DFT results

At the r²SCAN+rVV10 level, tellurium trioxide (space group C2/m) (600 K) shows an intragrain lattice thermal conductivity along a for a grain size of 100 nm of 14 W/(m·K), a lattice thermal conductivity along the b axis within a single 100 nm grain of 13 W/(m·K) and an intragrain lattice thermal conductivity along c for a grain size of 100 nm of 2.7 W/(m·K).
At the DFT-r2SCAN level, ZnInRhO4 (space group Imma) (600 K) shows an intragrain lattice thermal conductivity along a for a grain size of 100 nm of 6.7 W/(m·K), a lattice thermal conductivity along the b axis within a single 100 nm grain of 5.5 W/(m·K) and an intragrain lattice thermal conductivity along c for a grain size of 100 nm of 5.1 W/(m·K).
According to r²SCAN+rVV10, SbP5 (space group Cm) (300 K) has an intragrain lattice thermal conductivity along a for a grain size of 100 nm of 1.6 W/(m·K), a lattice thermal conductivity along the b axis within a single 100 nm grain of 13 W/(m·K) and an intragrain lattice thermal conductivity along c for a grain size of 100 nm of 0.81 W/(m·K).
At the DFT-r2SCAN level, CuAl5Se8 (space group C2) (600 K) shows an intragrain lattice thermal conductivity along a for a grain size of 100 nm of 1.7 W/(m·K), a lattice thermal conductivity along the b axis within a single 100 nm grain of 1.9 W/(m·K) and an intragrain lattice thermal conductivity along c for a grain size of 100 nm of 1.8 W/(m·K).
According to r²SCAN+rVV10, Sr5As2P6 (space group C2/m) (300 K) has an intragrain lattice thermal conductivity along a for a grain size of 100 nm of 1.9 W/(m·K), a lattice thermal conductivity along the b axis within a single 100 nm grain of 2.0 W/(m·K) and an intragrain lattice thermal conductivity along c for a grain size of 100 nm of 2.1 W/(m·K).
According to r²SCAN+rVV10, ytterbium(II) bromide (space group Pbcn) (300 K) has an intragrain lattice thermal conductivity along a for a grain size of 100 nm of 0.63 W/(m·K), a lattice thermal conductivity along the b axis within a single 100 nm grain of 0.66 W/(m·K) and an intragrain lattice thermal conductivity along c for a grain size of 100 nm of 0.69 W/(m·K).
According to r²SCAN+U, AgCuCrF6 (space group C2/c) (at 300 K) has an intragrain lattice thermal conductivity along a for a grain size of 100 nm of 1.4 W/(m·K), a lattice thermal conductivity along the b axis within a single 100 nm grain of 1.3 W/(m·K) and an intragrain lattice thermal conductivity along c for a grain size of 100 nm of 0.70 W/(m·K).
According to DFT-r2SCAN, Sc2TiO5 (space group Cmc2_1) (600 K) has an intragrain lattice thermal conductivity along a for a grain size of 100 nm of 4.0 W/(m·K), a lattice thermal conductivity along the b axis within a single 100 nm grain of 3.2 W/(m·K) and an intragrain lattice thermal conductivity along c for a grain size of 100 nm of 3.6 W/(m·K).
At the DFT-r2SCAN level, Zn2TiF8 (space group C2/m) (300 K) shows an intragrain lattice thermal conductivity along a for a grain size of 100 nm of 2.2 W/(m·K), a lattice thermal conductivity along the b axis within a single 100 nm grain of 3.1 W/(m·K) and an intragrain lattice thermal conductivity along c for a grain size of 100 nm of 2.3 W/(m·K).
According to r²SCAN+U, NiSeO2 (space group P1) (300 K) has an intragrain lattice thermal conductivity along a for a grain size of 100 nm of 2.5 W/(m·K), a lattice thermal conductivity along the b axis within a single 100 nm grain of 1.8 W/(m·K) and an intragrain lattice thermal conductivity along c for a grain size of 100 nm of 2.7 W/(m·K).
According to r²SCAN+U, FeSn(BO3)2 (space group P-1) (at 600 K) has an intragrain lattice thermal conductivity along a for a grain size of 100 nm of 5.8 W/(m·K), a lattice thermal conductivity along the b axis within a single 100 nm grain of 5.5 W/(m·K) and an intragrain lattice thermal conductivity along c for a grain size of 100 nm of 3.9 W/(m·K).
At the DFT-r2SCAN level, Mg2SeS (space group I-42d) (300 K) shows an intragrain lattice thermal conductivity along a for a grain size of 100 nm of 7.0 W/(m·K), a lattice thermal conductivity along the b axis within a single 100 nm grain of 7.0 W/(m·K) and an intragrain lattice thermal conductivity along c for a grain size of 100 nm of 6.8 W/(m·K).
At the r²SCAN+U level, double perovskite La2CoPtO6 (600 K) shows an intragrain lattice thermal conductivity along a for a grain size of 100 nm of 2.1 W/(m·K), a lattice thermal conductivity along the b axis within a single 100 nm grain of 1.9 W/(m·K) and an intragrain lattice thermal conductivity along c for a grain size of 100 nm of 2.1 W/(m·K).
According to r²SCAN+rVV10, Ga2TeSeS (space group Cc) (300 K) has an intragrain lattice thermal conductivity along a for a grain size of 100 nm of 1.6 W/(m·K), a lattice thermal conductivity along the b axis within a single 100 nm grain of 1.2 W/(m·K) and an intragrain lattice thermal conductivity along c for a grain size of 100 nm of 2.0 W/(m·K).
At the r²SCAN+rVV10 level, Ba3In2As4 (space group C2/m) (300 K) shows an intragrain lattice thermal conductivity along a for a grain size of 100 nm of 0.70 W/(m·K), a lattice thermal conductivity along the b axis within a single 100 nm grain of 2.1 W/(m·K) and an intragrain lattice thermal conductivity along c for a grain size of 100 nm of 0.74 W/(m·K).
At the r²SCAN+rVV10 level, Sn2WO5 (space group P2_1/c) (600 K) shows an intragrain lattice thermal conductivity along a for a grain size of 100 nm of 0.93 W/(m·K), a lattice thermal conductivity along the b axis within a single 100 nm grain of 0.47 W/(m·K) and an intragrain lattice thermal conductivity along c for a grain size of 100 nm of 1.1 W/(m·K).
According to DFT-r2SCAN, Sc2O2S (space group P-3m1) (at 300 K) has an intragrain lattice thermal conductivity along a for a grain size of 100 nm of 12 W/(m·K), a lattice thermal conductivity along the b axis within a single 100 nm grain of 12 W/(m·K) and an intragrain lattice thermal conductivity along c for a grain size of 100 nm of 7.6 W/(m·K).
At the r²SCAN+rVV10 level, Ba2Sr2BiSbO (space group I4mm) (at 300 K) shows an intragrain lattice thermal conductivity along a for a grain size of 100 nm of 1.5 W/(m·K), a lattice thermal conductivity along the b axis within a single 100 nm grain of 1.5 W/(m·K) and an intragrain lattice thermal conductivity along c for a grain size of 100 nm of 0.53 W/(m·K).
According to DFT-r2SCAN, SrAc2H4S2 (space group I4/mmm) (300 K) has an intragrain lattice thermal conductivity along a for a grain size of 100 nm of 6.0 W/(m·K), a lattice thermal conductivity along the b axis within a single 100 nm grain of 6.0 W/(m·K) and an intragrain lattice thermal conductivity along c for a grain size of 100 nm of 2.2 W/(m·K).
According to DFT-r2SCAN, Li2CdSiS4 (space group Pmn2_1) (300 K) has an intragrain lattice thermal conductivity along a for a grain size of 100 nm of 3.0 W/(m·K), a lattice thermal conductivity along the b axis within a single 100 nm grain of 1.5 W/(m·K) and an intragrain lattice thermal conductivity along c for a grain size of 100 nm of 2.5 W/(m·K).
At the DFT-r2SCAN level, matlockite-type terbium oxychloride (300 K) shows an intragrain lattice thermal conductivity along a for a grain size of 100 nm of 6.2 W/(m·K), a lattice thermal conductivity along the b axis within a single 100 nm grain of 6.2 W/(m·K) and an intragrain lattice thermal conductivity along c for a grain size of 100 nm of 1.2 W/(m·K).
At the DFT-r2SCAN level, LaTeF (space group P63/mmc) (at 600 K) shows an intragrain lattice thermal conductivity along a for a grain size of 100 nm of 1.7 W/(m·K), a lattice thermal conductivity along the b axis within a single 100 nm grain of 1.7 W/(m·K) and an intragrain lattice thermal conductivity along c for a grain size of 100 nm of 2.0 W/(m·K).
At the r²SCAN+U level, Fe3Si2O8 (space group P2_1/c) (300 K) shows an intragrain lattice thermal conductivity along a for a grain size of 100 nm of 4.5 W/(m·K), a lattice thermal conductivity along the b axis within a single 100 nm grain of 5.3 W/(m·K) and an intragrain lattice thermal conductivity along c for a grain size of 100 nm of 4.6 W/(m·K).
At the DFT-r2SCAN level, barium metaniobate (space group C2/m) (600 K) shows an intragrain lattice thermal conductivity along a for a grain size of 100 nm of 1.5 W/(m·K), a lattice thermal conductivity along the b axis within a single 100 nm grain of 2.5 W/(m·K) and an intragrain lattice thermal conductivity along c for a grain size of 100 nm of 1.2 W/(m·K).
At the DFT-r2SCAN level, ZnMnGa4S8 (space group P-4) (300 K) shows an intragrain lattice thermal conductivity along a for a grain size of 100 nm of 4.4 W/(m·K), a lattice thermal conductivity along the b axis within a single 100 nm grain of 4.4 W/(m·K) and an intragrain lattice thermal conductivity along c for a grain size of 100 nm of 6.1 W/(m·K).
At the r²SCAN+U level, BiFeIn2O6 (space group R3) (600 K) shows an intragrain lattice thermal conductivity along a for a grain size of 100 nm of 1.9 W/(m·K), a lattice thermal conductivity along the b axis within a single 100 nm grain of 1.9 W/(m·K) and an intragrain lattice thermal conductivity along c for a grain size of 100 nm of 1.8 W/(m·K).
At the r²SCAN+rVV10 level, lanthanum oxyiodide (space group P4/nmm) (300 K) shows an intragrain lattice thermal conductivity along a for a grain size of 100 nm of 5.9 W/(m·K), a lattice thermal conductivity along the b axis within a single 100 nm grain of 5.9 W/(m·K) and an intragrain lattice thermal conductivity along c for a grain size of 100 nm of 0.85 W/(m·K).
At the r²SCAN+rVV10 level, SrAl2Te4 (space group I422) (at 600 K) shows an intragrain lattice thermal conductivity along a for a grain size of 100 nm of 0.47 W/(m·K), a lattice thermal conductivity along the b axis within a single 100 nm grain of 0.47 W/(m·K) and an intragrain lattice thermal conductivity along c for a grain size of 100 nm of 1.3 W/(m·K).
According to r²SCAN+U, ZnFeTi(PO4)3 (space group R3c) (300 K) has an intragrain lattice thermal conductivity along a for a grain size of 100 nm of 1.8 W/(m·K), a lattice thermal conductivity along the b axis within a single 100 nm grain of 1.8 W/(m·K) and an intragrain lattice thermal conductivity along c for a grain size of 100 nm of 1.5 W/(m·K).
According to r²SCAN+U, gamma-cobalt metavanadate (600 K) has an intragrain lattice thermal conductivity along a for a grain size of 100 nm of 2.4 W/(m·K), a lattice thermal conductivity along the b axis within a single 100 nm grain of 2.4 W/(m·K) and an intragrain lattice thermal conductivity along c for a grain size of 100 nm of 2.5 W/(m·K).
At the r²SCAN+U+rVV10 level, cobalt dioxide (space group C2/m) (300 K) shows an intragrain lattice thermal conductivity along a for a grain size of 100 nm of 110 W/(m·K), a lattice thermal conductivity along the b axis within a single 100 nm grain of 94 W/(m·K) and an intragrain lattice thermal conductivity along c for a grain size of 100 nm of 40 W/(m·K).
According to DFT-r2SCAN, La3ONSe2 (space group C2/m) (300 K) has an intragrain lattice thermal conductivity along a for a grain size of 100 nm of 1.6 W/(m·K), a lattice thermal conductivity along the b axis within a single 100 nm grain of 2.9 W/(m·K) and an intragrain lattice thermal conductivity along c for a grain size of 100 nm of 1.2 W/(m·K).